Simulation summary

[PBE+D3(BJ)] In3GaS4 (P3m1): mass per unit volume = 4.516 g/cm³, ⟨dNN⟩ = 2.489 Å, lattice parameter along the a axis = 3.802 Å, lattice parameter c = 31.86 Å, average of the 3 shortest interatomic distances from the S site = 2.489 Å